Y-Nb co-doped m-ZrO2 (P21/c), 6.25 cat% Y and 6.25 cat% Nb (coherent with the (001) plane of the polar phase at -2% biaxial strain, in its own most stable orientation, one SQS supercell (Zr28Y2Nb2O64)) was studied in r2SCAN (remark: not checked against measurements), where its average clamped static dielectric constant equals 19.8, its strain-clamped static relative permittivity normal to the film, longest cell axis out of plane and unique twofold axis in plane equals 16.5, its tr(ε∞)/3 equals 4.92, its smallest principal component of the clamped static dielectric tensor equals 16.3, its ε2^S (static, ε1^S ≤ ε2^S ≤ ε3^S, principal values) equals 21.3 and its maximum principal value of the clamped static dielectric tensor (constant strain) equals 22.0. Within LAK on r²SCAN geometries, an H atom (neighbours Zn at 1.61 Å (which has 3 O), Zn at 1.72 Å (3 O); nearest O at 2.63 and 2.67 Å) at interstitial H (charge -1; as H on metal; nearest metals Zn at 1.6 Å, Zn at 1.7 Å, Ga at 3.0 Å, In at 3.1 Å and Zn at 3.1 Å) in amorphous InGaZnO4 of low density (5.24 g/cm³) (remark: such values missed their lab check, which had only other elements; a learned potential made the glass; usually not the lowest form at this charge; includes a lasting rearrangement of the glass) is found to have a C_Q(²H) of 0.062 MHz and an EFG asymmetry parameter η of 0.54. The reaction SiH3* + H* → SiH2* + H2(g) (elimination from an adsorbed fragment; the group's H leaves with the other site's H) at an atom of a step's edge and the lower terrace's nearest (Si-SiH3 and C-H) on 4H-SiC(000-1) with bilayer-height steps and H termination away from the reaction site (periodic surface cell, 2.62 nm²) was studied in RPBE//r²SCAN+rVV10 (remark: not checked against measurements), where its E_act equals 3.11 eV and its reverse barrier from the adsorbed products equals 2.37 eV. SiI4 on clean Si(100)-p(2×2) with buckled dimers (coverage 0.85 per nm², reacted: split into SiI2 (on Si) and 2 × I (on Si), 2 I-Si bonds opened) was studied in rev-vdW-DF2//r²SCAN+rVV10 (remark: the same calculation in r2SCAN+rVV10 missed its lab check; other products may be lower), where its reactive adsorption energy E_ads vs. gas-phase adsorbate (more negative = stronger binding) equals -3.83 eV. C6H6 adsorbed on Ru(0001) was studied in r²SCAN+rVV10//rev-vdW-DF2 (remark: the same calculation in rev-vdW-DF2 missed its lab check on binding energies), where its Gibbs free energy change on adsorption (harmonic) at 200 °C and 10 Pa equals -1.66 eV, its Gibbs free energy change on adsorption (harmonic) at 300 °C and 10 Pa equals -1.41 eV and its Gibbs free energy change on adsorption (harmonic) at 400 °C and 10 Pa equals -1.16 eV. the aqueous equilibrium C7H6O3 ⇌ C7H5O3⁻ + H⁺ (ligand, in any protonation state: salicylate) was studied in r²SCAN-D4/SMD//B3LYP-D4 with 12 explicit outer waters (remark: the method's mean absolute error on like measurements is 2.0 log units), where its ionisation constant pKa at 25 °C equals 1.5. An O atom (bonded to 3 Ga; 3.27 Å from the defect) at interstitial H (charge +1; as a hydroxyl; nearest metals Ga at 2.4 Å, Ga at 2.6 Å, In at 2.7 Å, Ga at 2.9 Å and Ga at 3.6 Å) in amorphous In-Ga oxide (In:Ga = 1:5) was studied in LAK on r²SCAN geometries (remark: such values missed their lab check; a learned potential made the glass), where its ¹⁷O quadrupolar coupling constant C_Q equals 4.43 MHz. Within DD-PBE0, an O vacancy in amorphous Ga2O3 (mean over sites, Fermi level at the conduction band minimum, against ½O2) (remark: a learned potential made the glass; not checked against measurements) is found to have a formation energy in charge state +2 of 6.23 eV and a formation energy in charge state 0 of 4.03 eV.